{"compound": "(110)-oriented zinc-blende ZnTe surface", "system": "thickness t = 15.3 Å", "experiment": "surface energy = 0.56 J/m² ((110) face, fracture energy, fracture experiments)", "method": "PET-MAD-S 1.6+D3(BJ) (machine-learned potential)", "E_surf [J/m²]": 0.5}
{"compound": "GeSi₁₁", "space_group": "P3m1", "method": "WC", "calculated maximum bandgap in the neighbourhood of the Fermi energy [eV]": 0.332, "calculated electronic gap between occupied and empty levels [eV]": 0.332}